PBEsol ΔSCF on HSE06 geometries gives an added O atom (bonded to 3 Zr at 2.03 to 2.30 Å; 3.2 Å into the amorphous ZrO2 from the SiO2/ZrO2 interface nearest the channel's lower face) at interstitial O (charge -2; 3.2 Å into the amorphous ZrO2 from the SiO2/ZrO2 interface nearest the channel's lower face) in a stack of (001) silicon with ZrO2 over an interlayer of SiO2 (remark: atoms' shifts narrowly missed their lab check; one small model of the interface; includes a wider rearrangement of the stack; includes this model's interface dipole) an O 1s CLS vs. the average BE in the interior of the defect-free a-SiO2 layer atop the channel of -1.87 eV, an O 1s initial-state shift relative to the mean line in the amorphous SiO2 atop the channel, without the defect of -0.31 eV and a ΔEFS(O 1s) relative to the mean line in defect-free amorphous SiO2 on the channel's upper face of -1.56 eV.

r2SCAN meta-GGA gives a tantalum-for-zirconium substitution adjacent to interstitial hydrogen in monoclinic ZrO2 (charge -1, C1 symmetry, local vibrational mode: the highest of 3, mainly a stretch of Ta-H) a change in harmonic wavenumber upon deuteration at the defect's H site of -499.8 cm⁻¹ and a harmonic frequency ratio r = ω(H)/ω(D) for deuterium substitution of the defect's hydrogen of 1.406.